DFT (r2SCAN) gives Ba2RuF8 (C2/m, monoclinic) (remark: elastically unstable) an elastic tensor component C46 of 6.3 GPa. DFT (r2SCAN) gives BaCa2Pt (Cmcm) an elastic tensor component C11 of 48.4 GPa, an elastic tensor component C12 of 18.3 GPa, an elastic tensor component C13 of 20.4 GPa, an elastic tensor component C22 of 23.8 GPa, an elastic tensor component C23 of 12.4 GPa and an elastic tensor component C33 of 38.4 GPa. r²SCAN+rVV10 predicts that NiV2Te6 (C2/m) has an elastic tensor component C44 of 13.4 GPa, an elastic tensor component C55 of 12.6 GPa, an elastic tensor component C66 of 11.7 GPa, an elastic tensor component C15 of 5.7 GPa, an elastic tensor component C25 of 2.6 GPa and an elastic tensor component C35 of 3.3 GPa. DFT (r2SCAN) gives La7Rh4Ir (Cm) an elastic tensor component C46 of 1.6 GPa. r²SCAN+rVV10 predicts that C6H6N2O4S (P2_1, monoclinic) has an elastic tensor component C44 of 5.1 GPa, an elastic tensor component C55 of 14.3 GPa, an elastic tensor component C66 of 7.2 GPa, an elastic tensor component C15 of 2.4 GPa, an elastic tensor component C25 of 0.5 GPa and an elastic tensor component C35 of 6.5 GPa. DFT (r2SCAN) predicts that BaLaAl4 (F-43m) has an elastic tensor component C11 of 112 GPa, an elastic tensor component C12 of 28.4 GPa and an elastic tensor component C44 of 38.7 GPa. DFT (r2SCAN) gives PrMgNi4H4 (Pmn2_1, orthorhombic) an elastic tensor component C11 of 201 GPa, an elastic tensor component C12 of 73.9 GPa, an elastic tensor component C13 of 83.1 GPa, an elastic tensor component C22 of 173 GPa, an elastic tensor component C23 of 97.8 GPa and an elastic tensor component C33 of 172 GPa. DFT (r2SCAN) gives Sc4Sb2TeSe (P2/m, monoclinic) an elastic tensor component C11 of 125 GPa, an elastic tensor component C12 of 37.1 GPa, an elastic tensor component C13 of 50.5 GPa, an elastic tensor component C22 of 125 GPa, an elastic tensor component C23 of 50.9 GPa and an elastic tensor component C33 of 113 GPa. DFT (r2SCAN) gives Co2Al5 (P6_3/mmc, hexagonal) an elastic tensor component C11 of 251 GPa, an elastic tensor component C12 of 90.0 GPa, an elastic tensor component C13 of 70.4 GPa, an elastic tensor component C33 of 286 GPa and an elastic tensor component C44 of 106 GPa. DFT (r2SCAN) predicts that BaCo2Si2 (I4/mmm) has an elastic tensor component C11 of 173 GPa, an elastic tensor component C12 of 53.0 GPa, an elastic tensor component C13 of 50.6 GPa, an elastic tensor component C33 of 87.2 GPa, an elastic tensor component C44 of 57.7 GPa and an elastic tensor component C66 of 72.5 GPa. DFT (r2SCAN) predicts that ScTa4S8 (P63/mmc) has an elastic tensor component C11 of 212 GPa, an elastic tensor component C12 of 57.2 GPa, an elastic tensor component C13 of 37.4 GPa, an elastic tensor component C33 of 122 GPa and an elastic tensor component C44 of 44.2 GPa. r²SCAN+rVV10 gives La3P2S (P-3m1, trigonal) an elastic tensor component C11 of 141 GPa, an elastic tensor component C12 of 43.5 GPa, an elastic tensor component C13 of 58.1 GPa, an elastic tensor component C33 of 121 GPa, an elastic tensor component C44 of 63.5 GPa and an elastic tensor component C14 of 21.4 GPa. DFT (r2SCAN) gives ordered In0.75Ga0.25Sn (P4/mmm, tetragonal) an elastic tensor component C11 of 51.6 GPa, an elastic tensor component C12 of 50.2 GPa, an elastic tensor component C13 of 40.9 GPa, an elastic tensor component C33 of 57.6 GPa, an elastic tensor component C44 of 13.5 GPa and an elastic tensor component C66 of 3.3 GPa. DFT (r2SCAN) predicts that LaGaOS2 (Pca21) has an elastic tensor component C44 of 36.2 GPa, an elastic tensor component C55 of 37.1 GPa and an elastic tensor component C66 of 35.2 GPa. r²SCAN+rVV10 predicts that Ba14Sn3As12 (R3, rhombohedral) has an elastic tensor component C15 of 0.7 GPa. r²SCAN+rVV10 predicts that Ca3SbP (Pnma, orthorhombic) has an elastic tensor component C44 of 20.1 GPa, an elastic tensor component C55 of 26.7 GPa and an elastic tensor component C66 of 26.6 GPa. DFT (r2SCAN) gives SrMg5Au2 (Immm) an elastic tensor component C44 of 15.6 GPa, an elastic tensor component C55 of 29.3 GPa and an elastic tensor component C66 of 33.3 GPa. r²SCAN+rVV10 predicts that TaTe2Br6 (P-1, triclinic) has an elastic tensor component C44 of 10.5 GPa, an elastic tensor component C55 of 9.0 GPa, an elastic tensor component C66 of 5.8 GPa, an elastic tensor component C14 of 1.4 GPa, an elastic tensor component C15 of -2.8 GPa and an elastic tensor component C16 of -1.6 GPa. r²SCAN+U gives LaMnGeO5 (P-1, triclinic) an elastic tensor component C11 of 197 GPa, an elastic tensor component C12 of 99.2 GPa, an elastic tensor component C13 of 79.1 GPa, an elastic tensor component C22 of 210 GPa, an elastic tensor component C23 of 72.3 GPa and an elastic tensor component C33 of 228 GPa. DFT (r2SCAN) predicts that Ta2Pt9Al (P4/mmm) has an elastic tensor component C11 of 375 GPa, an elastic tensor component C12 of 217 GPa, an elastic tensor component C13 of 208 GPa, an elastic tensor component C33 of 370 GPa, an elastic tensor component C44 of 109 GPa and an elastic tensor component C66 of 121 GPa. DFT (r2SCAN) predicts that CaWO4 (I4_1/amd, tetragonal) has an elastic tensor component C11 of 155 GPa, an elastic tensor component C12 of 35.8 GPa, an elastic tensor component C13 of 47.7 GPa, an elastic tensor component C33 of 154 GPa, an elastic tensor component C44 of 24.2 GPa and an elastic tensor component C66 of 11.5 GPa. r²SCAN+U predicts that monoclinic FePO4 (P2_1/c, monoclinic) has an elastic tensor component C44 of 49.7 GPa, an elastic tensor component C55 of 27.3 GPa, an elastic tensor component C66 of 37.2 GPa, an elastic tensor component C15 of -33.4 GPa, an elastic tensor component C25 of -17.0 GPa and an elastic tensor component C35 of -24.5 GPa. DFT (r2SCAN) predicts that La2NiAu3 (Pmm2, orthorhombic) (remark: elastically unstable) has an elastic tensor component C11 of 90.2 GPa, an elastic tensor component C12 of 52.1 GPa, an elastic tensor component C13 of 62.9 GPa, an elastic tensor component C22 of 136 GPa, an elastic tensor component C23 of 106 GPa and an elastic tensor component C33 of 134 GPa. r²SCAN+rVV10 gives NiTeSe (Cm, monoclinic) (remark: elastically unstable) an elastic tensor component C44 of -2.8 GPa, an elastic tensor component C55 of 3.9 GPa, an elastic tensor component C66 of 33.2 GPa, an elastic tensor component C15 of -0.1 GPa, an elastic tensor component C25 of 6.3 GPa and an elastic tensor component C35 of 2.2 GPa. DFT (r2SCAN) gives MnPt5Cu2 (I4/mmm) an elastic tensor component C11 of 308 GPa, an elastic tensor component C12 of 181 GPa, an elastic tensor component C13 of 182 GPa, an elastic tensor component C33 of 271 GPa, an elastic tensor component C44 of 109 GPa and an elastic tensor component C66 of 102 GPa. DFT (r2SCAN) predicts that Zr2Cr3Fe (Amm2, orthorhombic) has an elastic tensor component C44 of 60.0 GPa, an elastic tensor component C55 of 47.3 GPa and an elastic tensor component C66 of 35.0 GPa. DFT (r2SCAN) gives BaMgAg2Au (Imm2) an elastic tensor component C11 of 63.2 GPa, an elastic tensor component C12 of 37.8 GPa, an elastic tensor component C13 of 48.6 GPa, an elastic tensor component C22 of 62.9 GPa, an elastic tensor component C23 of 44.8 GPa and an elastic tensor component C33 of 74.3 GPa. DFT (r2SCAN) gives AuGeP (C2, monoclinic) an elastic tensor component C11 of 101 GPa, an elastic tensor component C12 of 59.1 GPa, an elastic tensor component C13 of 79.2 GPa, an elastic tensor component C22 of 236 GPa, an elastic tensor component C23 of 70.5 GPa and an elastic tensor component C33 of 174 GPa. DFT (r2SCAN) predicts that Zr2ON2 (P1, triclinic) has an elastic tensor component C11 of 349 GPa, an elastic tensor component C12 of 143 GPa, an elastic tensor component C13 of 145 GPa, an elastic tensor component C22 of 350 GPa, an elastic tensor component C23 of 148 GPa and an elastic tensor component C33 of 346 GPa. DFT (r2SCAN) gives Ca2MgSbN (P4/mmm, tetragonal) an elastic tensor component C11 of 139 GPa, an elastic tensor component C12 of 17.2 GPa, an elastic tensor component C13 of 41.3 GPa, an elastic tensor component C33 of 136 GPa, an elastic tensor component C44 of 69.8 GPa and an elastic tensor component C66 of 45.1 GPa. DFT (r2SCAN) predicts that Ti8Sn2Bi (C2/m, monoclinic) has an elastic tensor component C44 of 43.0 GPa, an elastic tensor component C55 of 39.3 GPa, an elastic tensor component C66 of 67.2 GPa, an elastic tensor component C15 of -3.5 GPa, an elastic tensor component C25 of 28.0 GPa and an elastic tensor component C35 of -14.5 GPa. DFT (r2SCAN) gives ErCuGe (P6_3mc, hexagonal) an elastic tensor component C11 of 208 GPa, an elastic tensor component C12 of 70.4 GPa, an elastic tensor component C13 of 68.6 GPa, an elastic tensor component C33 of 113 GPa and an elastic tensor component C44 of 79.6 GPa.